DFT results

Task: estimate the SCAN+rVV10 result for ordered Mg0.25Cd0.25Zn0.25Hg0.25Te (Pmm2).
Answer: me* 0.08 m_0

Q: What does BEEF-vdW give for C7H10O5 (P1) (remark: doubtful)?
A: The me* is 5.73 m_0.

Q: What does DFT (r2SCAN) give for Sc3InO6 (R3)?
A: The me* is 0.60 m_0.

Q: What does DFT (PBEsol) give for Pb3Hg2ZnTe6 (Cm)?
A: The me* is 0.32 m_0.

Task: estimate the rev-vdW-DF2 result for ordered W0.75Mo0.25Se1.5Te0.5 (Pmm2) (sheared by +6.75% between the [010] and [001] axes) (remark: doubtful).
Answer: me* 0.77 m_0

Q: What does revTPSS give for InScZnO4 (R3m)?
A: The me* is 0.25 m_0.

Q: What does DFT-LDA give for Cs2InBr5 (P4/mmm) (lattice parameters set to Cs2InCl5 values)?
A: The me* is 0.56 m_0.

Q: What does DFT (r2SCAN) give for MgCu2SiS4 (Pmn21) (-0.75% biaxial strain in the (100) plane)?
A: The me* is 0.29 m_0.

Task: estimate the AK13 result for MgCuAgI4 (Ama2).
Answer: me* 0.48 m_0

Task: estimate the TASK result for changchengite (IrBiS) (-3.6% [001] uniaxial strain).
Answer: me* 0.41 m_0

Task: estimate the DFT (PBEsol) result for PbSi4O9 (P-6c2).
Answer: me* 0.92 m_0

Q: What does r²SCAN+D3(BJ) give for C6H11NSe5 (P1) (remark: doubtful)?
A: The me* is 2.43 m_0.

Q: What does DFT (r2SCAN) give for ordered In0.5Ga0.5P0.75As0.25 (Pm) (under biaxial strain of +1.5% in the (001) plane)?
A: The me* is 0.08 m_0.

Task: estimate the DFT-LDA result for silicon(IV) chloride (SiCl4) (I-43m) (at 0.5 GPa).
Answer: me* 3.08 m_0

Q: What does hybrid DFT (HSE06) give for cadmoselite (cadmium(II) selenide) (sheared by +4.5% between the [0001] and [11-20] axes)?
A: The me* is 0.11 m_0.
In experiments on unstrained CdSe (wurtzite, P63mc), the electron mass is 0.13 m_e (300 K).

Q: What does DFT (PBEsol) give for scheelite-type calcium selenate?
A: The me* is 0.54 m_0.